Simulation summary

With DFT-HSE06, we obtain for a neutral vacancy on the In sublattice (site 3 of 5) in tetragonal AgBa2In7 (space group P-4m2) (30-site supercell, all Δμ = 0 relative to the elemental phases) (remark: doubtful: it includes the strain energy of another functional's geometry) a formation enthalpy of 0.78 eV.

Calculations on cubic Ru2ScZr (space group Fm-3m) with WC yield a density of states N(E) averaged over approximately E_F ± 0.2 eV of 0.441 states/eV per atom and a mean Fermi speed of 6.543 10⁵ m/s.